First-principles data

Li3N-type sodium nitride(11-20) surface, 6.6 Å thick film / AM05 / surface energy: 0.5 J/m2
pyrite-type palladium diantimonide(001) surface, 6.5 Å thick film / PBE (remark: doubtful: it includes the strain energy of another functional's geometry) / surface energy: 0.6 J/m2
AlGa<sub>2</sub>As<sub>3</sub>(010) surface (No. 44), 18.3 Å thick film / optB88-vdW (remark: doubtful: it includes the strain energy of another functional's geometry) / surface energy: 0.7 J/m2
In<sub>4</sub>Au(100) surface (No. 12), 12.1 Å thick film / rSCAN (remark: doubtful: it includes the strain energy of another functional's geometry) / surface energy: 0.4 J/m2
calcium diazenide(100) surface (No. 139), 3.6 Å thick film / PBE+D3 / surface energy: 0.8 J/m2
Ti<sub>2</sub>NbHf<sub>2</sub>C<sub>5</sub>(010) surface (No. 44), 8.9 Å thick film / MACE-MPA-0 (machine-learned potential) / surface energy: 2.0 J/m2
corundum-type titanium(III) oxide(0001) surface, 9.3 Å thick film / PBEsol / surface energy: 1.8 J/m2
ordered Ga<sub>0.5</sub>Al<sub>0.5</sub>As(11-20) surface (No. 156), 6.1 Å thick film / PBE / surface energy: 0.6 J/m2